According to r2SCAN with HSE06 band edges, a N-for-O substitution in strontium orthogermanate (Pna21) (Wyck. 4a, frac. coords. 0.25 0.51 0.36) has a full width at half maximum of the emission band at 300 K for electron capture at charge 0 of 0.65 eV.
According to r2SCAN with HSE06 band edges, F on O's site in Sr2BiScO6 (P21/c) (site 4e at 0.18 0.02 0.25, in the growth that favours it most) (remark: further charges may be stable) has an E_form (E_F at midgap) of 0.39 eV.